crystal  case  functional  remark  reverse activation barrier from the separately adsorbed products [eV]
the reaction AlH(CH3)2* → AlH(CH3)* + CH3* on Al-terminated Al3Ta(110) precovered with 17.9 Ta per nm²  1.4 nm² cell  r²SCAN+rVV10//rev-vdW-DF2  the same calculation in rev-vdW-DF2 missed its lab check on clean surfaces' barriers; an adsorbed state may be short-lived; the barrier may be too high, as the path starts above the reactants' lowest state; further bonds break past the saddle  0.98